| Formula | Case | Method | Remark | Passivation reaction energy (negative if exothermic) exchanging atoms with rhombohedral Sb and Si (Fermi level at mid-gap of amorphous Si3N4) [eV] |
|---|---|---|---|---|
| Si dangling bond (backed by two N and one O) with Sb in place of the Si near the interface of SiO2 on Si3N4 | at a depth of 0.7 Å in amorphous Si3N4 from interface 2 | r²SCAN | one site in one model; not checked against measurements | 1.14 |